Calculated properties

According to r2SCAN on HSE06 geometries, an interstitial O atom paired with an O-for-C substitution (O_i–O_C) in 4H-SiC in P63mc (4H polytype, charge +1, spin 1/2, on the hexagonal site of C, about Cs symmetry, nucleus: Si with 3 C at 1.87 to 1.89 Å, with the most spin) (remark: this charge is never the stable one; the isotropic part lacks core polarization) has a ²⁹Si Fermi contact term of -524 MHz and an anisotropic part b of the silicon-29 hyperfine interaction (where A∥ = a + 2b) of -60.9 MHz.
At the DFT-HSE06 level, an interstitial Zn atom (Zn_i) in diamond cubic Si (charge +1, spin 1/2, about Td symmetry, nucleus: Si with 4 Si at 2.36 Å, 7.08 Å from the atom with the most spin, mean of 4 alike) (remark: probably depends on the cell's size; the isotropic part lacks core polarization) shows a ²⁹Si Fermi contact term of -2.48 MHz and an anisotropic part b of the silicon-29 hyperfine interaction (where A∥ = a + 2b) of 0.01 MHz.
According to DD-PBE0 on HSE06 geometries, an interstitial H atom paired with a P-for-Si substitution (H_i–P_Si) in low quartz (SiO2) (charge -1, spin 1/2, about C1 symmetry, nucleus: Si with 4 O at 1.59 to 1.63 Å, 2.96 Å from the atom with the most spin) (remark: this charge is never the stable one; the isotropic part lacks core polarization) has a ²⁹Si Fermi contact term of 6.66 MHz and an anisotropic part b of the silicon-29 hyperfine interaction (where A∥ = a + 2b) of -0.47 MHz.
According to r2SCAN on HSE06 geometries, a N monovacancy paired with an Al-for-Si substitution (V_N–Al_Si) in beta-Si3N4 (charge +1, spin 1/2, on the N site with 3 Si at a mean 1.73 Å, about Cs symmetry, nucleus: Si with 3 N at 1.69 Å, with the most spin, mean of 2 alike) (remark: this charge is never the stable one; the isotropic part lacks core polarization) has a ²⁹Si Fermi contact term of -169 MHz and an anisotropic part b of the silicon-29 hyperfine interaction (where A∥ = a + 2b) of -19.9 MHz.